Computed values

crystal & symmetry & theory & result \\
\hline
Sc$_{8}$BiSb$_{5}$ & #82 & r2SCAN & electrons per atom (filled shells, Sb 5s) 1.6; band centre from the Fermi level (filled shells, Sb 5s) -10.06 eV; electrons per atom (filled shells, Sb 5p) 4.0; band centre from the Fermi level (filled shells, Sb 5p) -3.29 eV \\
Sc$_{5}$ZrAl$_{4}$ & #123 & r2SCAN & electrons per atom (filled shells, Sc 3d) 1.9; band centre from the Fermi level (filled shells, Sc 3d) -1.64 eV; electrons per atom (filled shells, Zr 4d) 3.2; band centre from the Fermi level (filled shells, Zr 4d) -1.10 eV; electrons per atom (filled shells, Al 3p) 2.4; band centre from the Fermi level (filled shells, Al 3p) -2.59 eV \\
LaYMn$_{2}$Si$_{2}$C & #8 & r2SCAN & electrons per atom (filled shells, Si 3p) 3.2; band centre from the Fermi level (filled shells, Si 3p) -2.86 eV; electrons per atom (filled shells, C 2p) 3.4; band centre from the Fermi level (filled shells, C 2p) -2.93 eV \\
Ag$_{14}$SnGe & #38 & r2SCAN & electrons per atom (filled shells, Ag 4d) 9.9; band centre from the Fermi level (filled shells, Ag 4d) -4.82 eV; electrons per atom (filled shells, Sn 5s) 1.6; band centre from the Fermi level (filled shells, Sn 5s) -7.49 eV; electrons per atom (filled shells, Sn 5p) 3.0; band centre from the Fermi level (filled shells, Sn 5p) -3.76 eV \\
NbCoPt2 & Pmmn & r2SCAN & electrons per atom (filled shells, Nb 4d) 4.2; band centre from the Fermi level (filled shells, Nb 4d) -3.42 eV; electrons per atom (filled shells, Co 3d) 7.7; band centre from the Fermi level (filled shells, Co 3d) -2.47 eV; electrons per atom (filled shells, Pt 5d) 8.9; band centre from the Fermi level (filled shells, Pt 5d) -4.25 eV \\
Sc$_{3}$Zn$_{3}$Ga$_{2}$ & #63 & r2SCAN & electrons per atom (filled shells, Sc 3d) 1.9; band centre from the Fermi level (filled shells, Sc 3d) -1.61 eV; electrons per atom (filled shells, Zn 3d) 9.9; band centre from the Fermi level (filled shells, Zn 3d) -7.49 eV; electrons per atom (filled shells, Ga 4s) 1.4; band centre from the Fermi level (filled shells, Ga 4s) -6.82 eV \\
Na$_{2}$TiV$_{2}$O$_{6}$ & #12 & r2SCAN+U & electrons per atom (filled shells, Ti 3d) 1.9; band centre from the valence band top (filled shells, Ti 3d) -5.04 eV; electrons per atom (filled shells, V 3d) 3.1; band centre from the valence band top (filled shells, V 3d) -2.46 eV; electrons per atom (filled shells, O 2p) 5.0; band centre from the valence band top (filled shells, O 2p) -4.22 eV \\
LiInSi$_{2}$O$_{6}$ clinopyroxene & - & r2SCAN & electrons per atom (filled shells, In 5s) 0.5; band centre from the valence band top (filled shells, In 5s) -5.15 eV; electrons per atom (filled shells, In 5p) 0.7; band centre from the valence band top (filled shells, In 5p) -3.46 eV; electrons per atom (filled shells, Si 3p) 0.9; band centre from the valence band top (filled shells, Si 3p) -4.15 eV \\
AuSnTe & #198 & r2SCAN+rVV10 & electrons per atom (filled shells, Te 5s) 1.9; band centre from the Fermi level (filled shells, Te 5s) -11.59 eV; electrons per atom (filled shells, Te 5p) 4.4; band centre from the Fermi level (filled shells, Te 5p) -3.18 eV \\
Nb$_{3}$Ir$_{5}$ & #65 & r2SCAN & electrons per atom (filled shells, Nb 4d) 4.1; band centre from the Fermi level (filled shells, Nb 4d) -3.21 eV; electrons per atom (filled shells, Ir 5d) 7.9; band centre from the Fermi level (filled shells, Ir 5d) -3.50 eV \\
PbOsO$_{3}$ & #227 & r2SCAN & electrons per atom (filled shells, O 2p) 4.9; band centre from the Fermi level (filled shells, O 2p) -5.39 eV \\
Mg6Zn5In & P2/m & r2SCAN & electrons per atom (filled shells, Zn 3d) 10; band centre from the Fermi level (filled shells, Zn 3d) -7.68 eV; electrons per atom (filled shells, In 5s) 1.7; band centre from the Fermi level (filled shells, In 5s) -6.01 eV; electrons per atom (filled shells, In 5p) 3.7; band centre from the Fermi level (filled shells, In 5p) -3.00 eV \\
GeSi$_{2}$As$_{4}$ & #121 & r2SCAN & electrons per atom (filled shells, As 4p) 3.5; band centre from the valence band top (filled shells, As 4p) -3.60 eV \\
Ca4Ag3Sn & Pmm2 & r2SCAN & electrons per atom (filled shells, Ag 4d) 9.9; band centre from the Fermi level (filled shells, Ag 4d) -5.02 eV; electrons per atom (filled shells, Sn 5s) 1.7; band centre from the Fermi level (filled shells, Sn 5s) -7.25 eV; electrons per atom (filled shells, Sn 5p) 4.0; band centre from the Fermi level (filled shells, Sn 5p) -1.80 eV \\
Cr2MnCo & P4mm & r2SCAN & electrons per atom (filled shells, Cr 3d) 5.1; band centre from the Fermi level (filled shells, Cr 3d) -2.18 eV; electrons per atom (filled shells, Mn 3d) 5.7; band centre from the Fermi level (filled shells, Mn 3d) -2.60 eV; electrons per atom (filled shells, Co 3d) 7.8; band centre from the Fermi level (filled shells, Co 3d) -2.03 eV \\
Y$_{6}$Bi$_{5}$Se & #12 & r2SCAN+rVV10 & electrons per atom (filled shells, Y 4d) 2.0; electrons per atom (filled shells, Bi 6s) 1.6; band centre from the Fermi level (filled shells, Bi 6s) -11.28 eV; electrons per atom (filled shells, Bi 6p) 3.9; band centre from the Fermi level (filled shells, Bi 6p) -2.75 eV; electrons per atom (filled shells, Se 4p) 4.7 \\
Ca$_{2}$Pd$_{3}$AuGa$_{4}$ & #115 & r2SCAN & electrons per atom (filled shells, Ga 4p) 2.4; band centre from the Fermi level (filled shells, Ga 4p) -2.95 eV \\
Rh$_{3}$CuIn$_{4}$ & #139 & r2SCAN & electrons per atom (filled shells, In 5p) 2.1; band centre from the Fermi level (filled shells, In 5p) -4.12 eV \\
Hf$_{3}$Zr$_{2}$ & #63 & r2SCAN & electrons per atom (filled shells, Hf 5d) 3.0; band centre from the Fermi level (filled shells, Hf 5d) -1.69 eV; electrons per atom (filled shells, Zr 4d) 3.1; band centre from the Fermi level (filled shells, Zr 4d) -1.68 eV \\
ZnSiAsP & #24 & r2SCAN & electrons per atom (filled shells, Zn 3d) 10; band centre from the valence band top (filled shells, Zn 3d) -6.88 eV; electrons per atom (filled shells, Si 3p) 2.4; electrons per atom (filled shells, As 4s) 1.6; band centre from the valence band top (filled shells, As 4s) -10.93 eV; electrons per atom (filled shells, As 4p) 4.0 \\
CuScSnS$_{3}$ & #11 & r2SCAN & electrons per atom (filled shells, S 3p) 4.8; band centre from the valence band top (filled shells, S 3p) -3.42 eV \\
TiWAs4 & Cm & r2SCAN & electrons per atom (filled shells, Ti 3d) 3.0; band centre from the Fermi level (filled shells, Ti 3d) -2.08 eV; electrons per atom (filled shells, W 5d) 5.1; band centre from the Fermi level (filled shells, W 5d) -3.20 eV; electrons per atom (filled shells, As 4s) 1.6; band centre from the Fermi level (filled shells, As 4s) -11.28 eV \\
Tl3LaPu2Se6 & C2/m & r2SCAN+rVV10 & electrons per atom (filled shells, Tl 6s) 1.9; band centre from the valence band top (filled shells, Tl 6s) -4.67 eV; electrons per atom (filled shells, Tl 6p) 0.9; electrons per atom (filled shells, La 5d) 1.7; electrons per atom (filled shells, La 4f) 0.2; band centre from the valence band top (filled shells, La 4f) -1.70 eV \\
Pd$_{8}$In$_{2}$Se & #123 & r2SCAN & electrons per atom (filled shells, Pd 4d) 9.3; band centre from the Fermi level (filled shells, Pd 4d) -2.76 eV; electrons per atom (filled shells, In 5s) 1.1; band centre from the Fermi level (filled shells, In 5s) -6.03 eV; electrons per atom (filled shells, In 5p) 1.9; band centre from the Fermi level (filled shells, In 5p) -3.74 eV \\